Computed values

Compound & System & Method & Remark & Result \\
\hline
amorphous Al2O3 surface with an OH density of 7.2 nm⁻² & reaction OH* + phenol → OPh* + H2O, cell footprint 1.11 nm² & ωB97M-V//r²SCAN+rVV10 & r2SCAN+rVV10 missed its lab check on barriers; includes a surface proton's move; one patch of a glass that a learned potential made; the slab has a lower form & activation barrier (from the adsorbed state) 0.87 eV \\
amorphous InGaZnO_x (In/Ga/Zn molar ratio 1/3/6) & Ga atom (bonded to 4 O; 3.27 Å from the defect) at an O vacancy holding one H (charge +1; as H on metal; the missing O was bonded to 1 Ga and 2 Zn; nearest metals Ga at 1.8 Å, Zn at 1.9 Å, Zn at 2.3 Å, Zn at 2.6 Å and Ga at 3.3 Å) & HSE06 on r²SCAN geometries & such values missed their lab check; a learned potential made the glass & quadrupole coupling C_Q of ⁷¹Ga 26.4 MHz \\
bare platinum(111) & reaction Ru(tmm)(CO)3 → Ru(tmm)(CO)2* + CO* (Ru(tmm)(CO)3 = tricarbonyl(trimethylenemethane)ruthenium) at a full inhibitor layer of trimethoxy(propyl)silane (bound by Si(nPr)(OMe)3 → SiC6H15O3* + ½ H2; 1.8 per nm²), at a gas pressure of 10 Pa, in a 1.67 nm² simulation cell & transition-state theory on optB88-vdW//r²SCAN+rVV10 & not checked against measurements; from a constrained structure, not a true saddle; the inhibitors move aside, over an unknown barrier; the product can fall back, so it assumes a further step that takes 1 s; the top may be a constrained point on the way into the layer; with estimated vibrations & log10 of the net rate per site in s⁻¹, ignoring competing reactions (150 °C) -7.6; log10 of the net rate per site in s⁻¹, ignoring competing reactions (250 °C) -8.7; log10 of the net rate per site in s⁻¹, ignoring competing reactions (350 °C) -9.5 \\
amorphous InGaZnO_x (In/Ga/Zn molar ratio 2/1/2) & O atom (neighbours Zn at 1.96 Å (which has 3 O), In at 2.16 Å (6 O), In at 2.16 Å (5 O), In at 2.31 Å (6 O); 3.15 Å from the defect) at an O vacancy (charge +1; the missing O was bonded to 1 In and 3 Zn; nearest metals Zn at 1.5 Å, Zn at 2.1 Å, In at 2.5 Å, Zn at 3.5 Å and Ga at 3.6 Å) & HSE06 on r²SCAN geometries & not checked against measurements; a learned potential made the glass; it may ionize in a larger cell; this form is never the stable one in HSE06 & isotropic ¹⁷O hyperfine coupling -31.2 MHz; principal ¹⁷O hyperfine value (smallest in size) -25.6 MHz; principal ¹⁷O hyperfine value (middle in size) -26.0 MHz; principal ¹⁷O hyperfine value (largest in size) -42.1 MHz \\
the gas-phase reaction HfCl3(SH) → HfCl3 + SH & - & CCSD(T)//PBE0-D3(BJ) & not checked against measurements & bond dissociation enthalpy at 298 K 386.1 kJ/mol \\
Al(iPr-amd)(CH3)2* → Al(CH3)2* + iPr-amd* on Al/Ni-terminated NiAl(110) & iPr-amd: N,N'-diisopropylacetamidinate & rev-vdW-DF2 & - & Al-N distance in the transition state (breaking bond) 2.84 Å; magnitude of the transition state's imaginary frequency (rigid slab) 68 cm-1; net Bader charge on the adsorbate in the transition state -0.40 e; zero-point correction to the forward barrier 0.01 eV \\
amorphous ternary oxide containing gallium and zinc in a mole ratio of 1 to 2 & Ga atom (bonded to 4 O; 3.03 Å from the defect) at an O vacancy (charge +2; the missing O was bonded to 4 Zn; nearest metals Zn at 2.1 Å, Zn at 2.4 Å, Zn at 2.5 Å, Zn at 2.9 Å and Ga at 3.0 Å) & r2SCAN meta-GGA & such values missed their lab check; a learned potential made the glass; includes a lasting rearrangement of the glass & quadrupole coupling C_Q of ⁷¹Ga 7.9 MHz; field-gradient asymmetry η 0.84 \\
Ag at the Σ13 (510)[001] symmetric tilt grain boundary in fcc Cu & substituting for Cu 1.9 Å from the boundary plane, one solute atom per 0.98 nm² & r2SCAN meta-GGA & this method missed its lab check & segregation energy from a substitutional site in bulk Cu (negative if bound) -0.22 eV \\